Within PET-OMAD-S (machine-learned potential), AlCu2Ti [P6_3/mmc, No. 194] (remark: without LO-TO splitting) is found to have a highest zone-center phonon frequency of 350 cm-1.

Bi2SnHg [R-3m, No. 166] was studied in PET-OMat-S (machine-learned potential) (remark: doubtful: it relaxed to a cell whose proportions differ from the given one's by over 8%; without LO-TO splitting), where its highest zone-center phonon frequency equals 104 cm-1.

Ti4Nb4Rh [I4/mmm] was studied in DFT (PBEsol) (remark: without LO-TO splitting), where its highest zone-center phonon frequency equals 256 cm-1.

Pb5SSe4 [I4/m, No. 87] was studied in DFT (PBEsol) (remark: without LO-TO splitting), where its highest zone-center phonon frequency equals 167 cm-1.

Within PET-OMat-S (machine-learned potential), Ta3Se4 [P6_3/m, No. 176] (remark: without LO-TO splitting) is found to have a highest zone-center phonon frequency of 254 cm-1.

Ni2Pt4Co3 [C2/m, No. 12] was studied in DFT (PBEsol) (remark: without LO-TO splitting), where its highest zone-center phonon frequency equals 244 cm-1.

SrInAlTe4 [P4/nbm] was studied in DFT (PBEsol) (remark: without LO-TO splitting), where its highest zone-center phonon frequency equals 316 cm-1.

Within EAM (force field), Pd4W [I4/m, No. 87] (remark: without LO-TO splitting) is found to have a highest zone-center phonon frequency of 178 cm-1.